| formula | case | method | remark | result |
|---|---|---|---|---|
| missing O atom with F added, near the boundary of amorphous HfO2 on amorphous SiO2 | d_int = 5.5 Å (in a-SiO2, from interface #1) | HISS | one site in one model; not checked against measurements | reaction energy for defect passivation using F2 molecules as source or sink of atoms, Fermi level at the middle of the amorphous HfO2 band gap (exothermic negative) -4.00 eV; reaction energy for passivating the defect with HF and liberating 1/2 H2, Fermi level at the middle of the amorphous HfO2 band gap (exothermic negative) -0.96 eV |
| O vacancy plus F close to the interface between Al2O3 and the (0001) face of GaN | interface 1 between GaN (Ga face, (0001)) and amorphous Al2O3, 4.8 Å into the Al2O3 | HSE06 | one site in one model; a lower state of another sort isn't counted; a lower structure may be missing; not checked against measurements | ΔE_rxn for passivation at EF = (EC + EV)/2 of GaN (molecular F2 reservoir, negative = exothermic) -5.60 eV; passivation energy using HF, liberating 1/2 H2, negative when exothermic, with EF at gap centre of GaN -2.69 eV |
| Si-site C complexed with F in the vicinity of the interface between SiO2 and basal-plane 4H-SiC | depth 3.2 Å in the 4H-SiC, SiO2 on Si-face (0001), interface 1 | HISS | one site in one model; its depth differs with its charge; not checked against measurements | ΔEr for passivation at EF = (Ec + Ev)/2 of 4H-SiC (atoms exchanged with F2 molecules, negative = exothermic) -0.37 eV; HF-based passivation reaction energy with 1/2 H2 by-product (negative if exothermic), Fermi energy at mid-gap of 4H-SiC 2.67 eV |